First-principles data

Q: What does PET-MAD-S 1.6 (machine-learned potential) give for Cd2InN [P6_3/mmc]?
A: The elastic constant C11 is 109.4 GPa, the elastic constant C12 is 57.00 GPa, the elastic constant C13 is 45.87 GPa, the elastic constant C33 is 95.73 GPa and the elastic constant C44 is -5.63 GPa.

Task: estimate the r²SCAN+D3(BJ)-ATM result for ZrS2Br2 [C2/m].
Answer: volume 26.7 Å³/atom

Task: estimate the r²SCAN result for CuPt5 [P-62m].
Answer: resistivity from phonons at 300 K (in the basal plane) 36.18 μΩ cm, resistivity from phonons at 300 K (along c) 60.74 μΩ cm, electron-phonon coupling constant λ 0.946 and electrons' mean free path at 300 K 2.261 nm

Q: What does r²SCAN give for Zr3CuAu5Al3 [Imm2] (remark: without LO-TO splitting)?
A: The top optical phonon is 263 cm-1.

Task: estimate the GGA-PBEsol result for GeSrTi [P4/nmm].
Answer: elastic constant C13 9.24 GPa, elastic constant C33 18.07 GPa, elastic constant C44 18.21 GPa, largest spin moment on one atom 0.092 μB, Poisson's ratio (Hill average) 0.165 and longitudinal speed of sound in a polycrystal 3.407 km/s

Q: What does mTASK give for CoCu2O4Pb [P4/mmm]?
A: The net moment is 0.31 μB/atom.

Task: estimate the GGA-PBEsol result for B11 TiAu [P4/nmm] (+1.12% shear strain between [110] and [001]).
Answer: lowest optical phonon at the zone centre (negative if imaginary) 104.8 cm⁻¹

Q: What does PET-OMat-S (machine-learned potential) give for CdS2SeZn2 [Imm2]?
A: The volume is 23.1 Å³/atom.

Task: estimate the PBEsol+SOC result for Mn4NbTi [F-43m].
Answer: net moment 0.48 μB/atom

Q: What does LDA (VWN) give for CuHfPdPt [Pmmm]?
A: The density of states within about 0.2 eV of the Fermi level is 0.832 states/eV per atom and the mean Fermi velocity is 2.962 10⁵ m/s.

Task: estimate the MACE-MPA-0 (machine-learned potential) result for Ag4AlCa [F-43m].
Answer: longitudinal speed of sound in a polycrystal 3.495 km/s, transverse speed of sound in a polycrystal 1.581 km/s and elastic Debye temperature 193.4 K

Experimentally, CoTa2 (I4/mcm) has a band gap of 0 eV (C16, a metal, no gap).
Task: estimate the SCAN result for CoTa2 [I4/mcm].
Answer: computed band gap 0.00 eV